compound	symmetry	case	method	remark	result
Pb2CuO2F2	I4/mmm	on the lattice of Ba2CuO2F2	optB86b-vdW+U	-	near-Fermi-level density of states (DOS, window half-width ≈ 0.2 eV) 0.128 states/eV per atom
Zn₃Si₅	No. 166	at the lattice parameters of Zn₃Ga₅	HSE06 hybrid DFT	-	near-Fermi-level density of states (DOS, window half-width ≈ 0.2 eV) 0.356 states/eV per atom
NiSn₃N	No. 63	-	r2SCAN meta-GGA	-	near-Fermi-level density of states (DOS, window half-width ≈ 0.2 eV) 0.349 states/eV per atom
Ag₂RhNb	No. 123	-	r2SCAN meta-GGA	-	near-Fermi-level density of states (DOS, window half-width ≈ 0.2 eV) 0.901 states/eV per atom; average v_F 3.934 10⁵ m/s
NbO2At	Cmcm	-	r2SCAN+D3(BJ)	-	near-Fermi-level density of states (DOS, window half-width ≈ 0.2 eV) 0.069 states/eV per atom
Ti2Zr4B3C	C2	-	r2SCAN+SOC	-	near-Fermi-level density of states (DOS, window half-width ≈ 0.2 eV) 0.501 states/eV per atom
Mn	R-3m	at 15 GPa	rev-vdW-DF2	-	near-Fermi-level density of states (DOS, window half-width ≈ 0.2 eV) 1.360 states/eV per atom; average v_F 3.069 10⁵ m/s
ZnNaRbF₆	No. 149	at the lattice parameters of RbNaHgF₆	GGA-PBEsol	doubtful: two programs disagree under PBEsol	near-Fermi-level density of states (DOS, window half-width ≈ 0.2 eV) 1.935 states/eV per atom
SnTiSc₂N	No. 123	-	AM05	-	near-Fermi-level density of states (DOS, window half-width ≈ 0.2 eV) 0.854 states/eV per atom
TaZnGaMg	I-4m2	-	rMS-RPBEl	-	near-Fermi-level density of states (DOS, window half-width ≈ 0.2 eV) 0.768 states/eV per atom; average v_F 3.339 10⁵ m/s
HfYSb	No. 129	-	GGA-PBEsol	-	near-Fermi-level density of states (DOS, window half-width ≈ 0.2 eV) 0.812 states/eV per atom; shear modulus (VRH average) 44.54 GPa; E_Hill 115.3 GPa; elastic stiffness c11 125.3 GPa; elastic stiffness c12 85.44 GPa; elastic stiffness c13 61.86 GPa
Au₅Mn	No. 65	-	r2SCAN+rVV10	-	near-Fermi-level density of states (DOS, window half-width ≈ 0.2 eV) 0.318 states/eV per atom; degree of spin polarisation around E_F -20.64 %; highest spin moment of any atom 4.409 Bohr magnetons
MgHfPd2	Fm-3m	+3% biaxial strain in the (111) plane, other dimensions held	r2SCAN meta-GGA	-	near-Fermi-level density of states (DOS, window half-width ≈ 0.2 eV) 0.561 states/eV per atom; average v_F 6.360 10⁵ m/s; energy difference ΔE with respect to the unstrained lattice 27.58 meV per atom; ⟨σ_∥⟩ (tension positive) 8.043 GPa
AuPd₂	No. 15	-	r2SCAN+SOC	-	near-Fermi-level density of states (DOS, window half-width ≈ 0.2 eV) 1.512 states/eV per atom; structural energy difference relative to the I4/mmm form 20.79 meV per atom
La₄AsTe₃	No. 65	-	vdW-DF-C09	-	near-Fermi-level density of states (DOS, window half-width ≈ 0.2 eV) 0.486 states/eV per atom
Ca2AuMg	P4/mmm	on the lattice of Ca2AuAg	optPBE-vdW	-	near-Fermi-level density of states (DOS, window half-width ≈ 0.2 eV) 0.796 states/eV per atom; average v_F 4.711 10⁵ m/s